formula	space group	functional	atomic volume [Å³/atom]
Cu₂InBi₃	Amm2	GGA-PBEsol	23.5